Computed values

r²SCAN run on LaAu7Al5 (space group Imm2) finished: rigidity modulus = 34 GPa, elastic modulus = 94 GPa
r2SCAN+rVV10 run on spinel CuZr2S4 finished: rigidity modulus = 33 GPa, elastic modulus = 90 GPa
r2SCAN+rVV10 run on chalcopyrite ZnSnP2 (space group I-42d) finished: rigidity modulus = 44 GPa, elastic modulus = 110 GPa
r2SCAN+rVV10 run on Tl2BaO2 (space group R-3m) finished: rigidity modulus = 15 GPa, elastic modulus = 40 GPa
r²SCAN run on Ho2PSe (space group Pmmn) finished: rigidity modulus = 59 GPa, elastic modulus = 146 GPa
r²SCAN run on CuCdAlS3 (space group Cm) finished: rigidity modulus = 28 GPa, elastic modulus = 74 GPa
r²SCAN run on HfPd2 (space group I4/mmm) finished: rigidity modulus = 43 GPa, elastic modulus = 120 GPa
r²SCAN run on PbGeO3 (space group R-3) finished: rigidity modulus = 24 GPa, elastic modulus = 60 GPa
PBEsol run on β-Mn-type Mo3Al2C finished: rigidity modulus = 92 GPa, elastic modulus = 244 GPa
r²SCAN run on YMnSi (space group P4/nmm) finished: rigidity modulus = 66 GPa, elastic modulus = 157 GPa
r2SCAN+rVV10 run on GaAsSe (space group Pbam) finished: rigidity modulus = 16 GPa, elastic modulus = 39 GPa
r2SCAN+U run on Li4MnW3O12 (space group P1) finished: rigidity modulus = 73 GPa, elastic modulus = 180 GPa
r2SCAN+rVV10 run on CaIn2Se4 (space group R-3m) finished: rigidity modulus = 13 GPa, elastic modulus = 34 GPa
r²SCAN run on TbPdSn (space group Pnma) finished: rigidity modulus = 41 GPa, elastic modulus = 108 GPa
r²SCAN run on YTaB4 (space group P6/mmm) finished: rigidity modulus = 226 GPa, elastic modulus = 512 GPa
LDA run on Ti2V3C4 (space group C2/m) finished: rigidity modulus = 168 GPa, elastic modulus = 413 GPa